| Crystal | Case | Theory | Remark | Result |
|---|---|---|---|---|
| amorphous In-Ga oxide (In:Ga = 1:2) | O atom (neighbours Ga at 1.78 Å (which has 4 O), In at 1.97 Å (4 O); 2.92 Å from the defect) at an O vacancy (charge 0; the missing O was bonded to 2 In and 1 Ga; nearest metals In at 1.8 Å, Ga at 1.8 Å, In at 2.5 Å, Ga at 3.6 Å and Ga at 3.6 Å) | r2SCAN | such values missed their lab check; a learned potential made the glass | quadrupole coupling C_Q of ¹⁷O -7.39 MHz; field-gradient asymmetry η 0.28 |
| amorphous 10:1:1 indium-gallium-zinc oxide | O atom (neighbours Ga at 1.88 Å (which has 4 O), In at 2.17 Å (5 O), Zn at 2.25 Å (4 O), In at 2.33 Å (6 O); 2.38 Å from the defect) at an O vacancy holding one H (charge +1; as H on metal; the missing O was bonded to 2 Ga and 1 Zn; nearest metals Ga at 1.8 Å, Zn at 1.9 Å, Ga at 2.8 Å, Ga at 3.2 Å and In at 3.5 Å) | HSE06 on r²SCAN geometries | such values missed their lab check; a learned potential made the glass | quadrupole coupling C_Q of ¹⁷O 2.21 MHz; field-gradient asymmetry η 0.68 |
| amorphous In-Ga-Zn oxide (In:Ga:Zn = 3:2:1) | O atom (bonded to 2 In and 2 Ga; to 2 In and 1 Ga without the defect; 3.15 Å from the defect) at an O vacancy holding one H (charge -1; as H on metal; the missing O was bonded to 2 In, 1 Ga and 1 Zn; nearest metals Ga at 2.1 Å, In at 2.1 Å, Zn at 2.5 Å, In at 2.5 Å and In at 3.6 Å) | LAK on r²SCAN geometries | such values missed their lab check; a learned potential made the glass; metals trap two of the electrons, and in HSE06 such forms are almost never as stable as charge +1; includes a lasting rearrangement of the glass | quadrupole coupling C_Q of ¹⁷O 2.95 MHz |
| indium zinc oxide (amorphous, 2 In per 1 Zn) | O atom (bonded to 2 In and 2 Zn; 2.91 Å from the defect) at an O vacancy (charge +2; the missing O was bonded to 3 In and 1 Zn; nearest metals In at 2.0 Å, Zn at 2.4 Å, In at 2.5 Å, In at 2.6 Å and Zn at 3.2 Å) | HSE06 on r²SCAN geometries | such values missed their lab check; a learned potential made the glass; the sign means little, as η is near 1 | quadrupole coupling C_Q of ¹⁷O 2.01 MHz |
| amorphous 4:1:1 indium-gallium-zinc oxide | O atom (neighbours Ga at 1.82 Å (which has 4 O), In at 2.08 Å (5 O), In at 2.11 Å (4 O); 2.57 Å from the defect) at an O vacancy (charge 0; the missing O was bonded to 2 In and 1 Ga; nearest metals In at 1.3 Å, In at 1.9 Å, Ga at 2.6 Å, Zn at 3.1 Å and In at 3.9 Å) | LAK on r²SCAN geometries | such values missed their lab check; a learned potential made the glass | quadrupole coupling C_Q of ¹⁷O 5.44 MHz; field-gradient asymmetry η 0.17 |
| amorphous 1:1:2 indium-gallium-zinc oxide | O atom (bonded to 1 Ga and 2 Zn; 2.99 Å from the defect) at an O vacancy with one H 2.2 Å away (charge -1; as H on metal; the missing O was bonded to 2 Ga and 1 Zn; the metals nearest to the vacant site are Ga at 1.6 Å, Zn at 1.7 Å, Ga at 2.7 Å, Zn at 3.1 Å and Zn at 3.2 Å) | HSE06 on r²SCAN geometries | such values missed their lab check; a learned potential made the glass; metals trap two of the electrons, and in HSE06 such forms are almost never as stable as charge +1; includes a lasting rearrangement of the glass | quadrupole coupling C_Q of ¹⁷O 5.07 MHz |
| amorphous In-Ga oxide (In:Ga = 1:1) | O atom (bonded to 2 In and 1 Ga; 3.81 Å from the defect) at interstitial H (charge -1; as H on metal; nearest metals Ga at 1.5 Å, Ga at 2.6 Å, Ga at 2.9 Å, In at 2.9 Å and Ga at 3.0 Å) | r2SCAN | such values missed their lab check; a learned potential made the glass; usually not the lowest form at this charge; includes a lasting rearrangement of the glass | quadrupole coupling C_Q of ¹⁷O -4.54 MHz; field-gradient asymmetry η 0.82 |
| amorphous In-Ga-Zn oxide (In:Ga:Zn = 1:1:4) | O atom (neighbours Ga at 1.94 Å (which has 4 O), Ga at 1.97 Å (4 O), Zn at 2.05 Å (4 O), In at 2.28 Å (6 O); 3.81 Å from the defect) at an O vacancy with one H 3.6 Å away (charge -1; as H on metal; the missing O was bonded to 2 In and 2 Zn; the metals nearest to the vacant site are In at 1.8 Å, In at 2.1 Å, Zn at 2.3 Å, Zn at 2.4 Å and In at 3.5 Å) | HSE06 on r²SCAN geometries | such values missed their lab check; a learned potential made the glass; it may ionize in a larger cell; metals trap two of the electrons, and in HSE06 such forms are almost never as stable as charge +1 | quadrupole coupling C_Q of ¹⁷O -2.93 MHz; field-gradient asymmetry η 0.37 |
| amorphous In-Ga-Zn oxide (In:Ga:Zn = 2:1:3) | O atom (bonded to 2 In and 2 Zn at 1.88 to 2.16 Å), defect-free, quenched sample 6 | LAK on r²SCAN geometries | such values missed their lab check; a learned potential made the glass | quadrupole coupling C_Q of ¹⁷O 0.73 MHz |
| gallium zinc oxide (amorphous, 2 Ga per 1 Zn) | O atom (bonded to 2 Ga and 2 Zn; to 1 Ga and 2 Zn without the defect; 3.30 Å from the defect) at an O vacancy (charge 0; the missing O was bonded to 3 Ga; nearest metals Ga at 1.3 Å, Ga at 1.8 Å, Ga at 2.9 Å, Zn at 3.4 Å and Ga at 3.5 Å) | HSE06 on r²SCAN geometries | such values missed their lab check; a learned potential made the glass; includes a lasting rearrangement of the glass; the sign means little, as η is near 1 | quadrupole coupling C_Q of ¹⁷O 1.71 MHz |
| amorphous InGaZnO4 with a low mass density of 5.24 g cm⁻³ | O atom (bonded to 1 In, 1 Ga and 1 Zn; to 1 In, 1 Ga and 2 Zn without the defect; 3.37 Å from the defect) at interstitial H (charge -1; as a hydroxyl; nearest metals Zn at 2.5 Å, Zn at 2.6 Å, In at 2.8 Å, Ga at 2.9 Å and Zn at 3.1 Å) | LAK on r²SCAN geometries | such values missed their lab check; a learned potential made the glass; the structure isn't a minimum in HSE06; metals trap two of the electrons, and in HSE06 such forms are almost never as stable as charge +1 | quadrupole coupling C_Q of ¹⁷O 4.04 MHz |
| indium gallium oxide (amorphous, 1 In per 5 Ga) | O atom (bonded to 3 Ga; 2.96 Å from the defect) at interstitial H (charge -1; as H on metal; nearest metals Ga at 1.6 Å, In at 2.3 Å, Ga at 3.0 Å, In at 3.1 Å and Ga at 3.2 Å) | HSE06 on r²SCAN geometries | such values missed their lab check; a learned potential made the glass; usually not the lowest form at this charge | quadrupole coupling C_Q of ¹⁷O 5.50 MHz |
| amorphous 2:3:1 indium-gallium-zinc oxide | O atom (bonded to 1 In and 2 Ga at 1.80 to 2.20 Å), quenched sample no. 8, free of defects | LAK on r²SCAN geometries | such values missed their lab check; a learned potential made the glass | quadrupole coupling C_Q of ¹⁷O 5.00 MHz |
| am-Ga2O3 | O atom (of a hydroxyl; neighbours Ga at 1.82 Å (which has 4 O), Ga at 2.04 Å (4 O); H at 0.979 Å; 0.98 Å from the defect) at interstitial H (charge -1; as a hydroxyl; nearest metals Ga at 2.4 Å, Ga at 2.6 Å, Ga at 3.0 Å, Ga at 3.4 Å and Ga at 3.4 Å) | HSE06 on r²SCAN geometries | such values missed their lab check; a learned potential made the glass; metals trap two of the electrons; includes a lasting rearrangement of the glass; the sign means little, as η is near 1 | quadrupole coupling C_Q of ¹⁷O 7.55 MHz; field-gradient asymmetry η 0.89 |
| amorphous 1:3:6 indium-gallium-zinc oxide | O atom (bonded to 1 Ga and 3 Zn; 2.70 Å from the defect) at an O vacancy holding one H (charge +1; as H on metal; the missing O was bonded to 1 Ga and 3 Zn; nearest metals Ga at 1.7 Å, Zn at 2.0 Å, Zn at 2.1 Å, Zn at 2.6 Å and Zn at 3.4 Å) | HSE06 on r²SCAN geometries | such values missed their lab check; a learned potential made the glass; the sign means little, as η is near 1 | quadrupole coupling C_Q of ¹⁷O -2.37 MHz |
| amorphous Ga-Zn oxide (Ga:Zn = 1:2) | O atom (bonded to 1 Ga and 2 Zn; 3.18 Å from the defect) at interstitial H (charge -1; as H on metal; nearest metals Zn at 1.6 Å, Zn at 2.0 Å, Zn at 2.7 Å, Zn at 2.9 Å and Zn at 3.0 Å) | r2SCAN | such values missed their lab check; a learned potential made the glass; usually not the lowest form at this charge; includes a lasting rearrangement of the glass | quadrupole coupling C_Q of ¹⁷O 4.16 MHz; field-gradient asymmetry η 0.17 |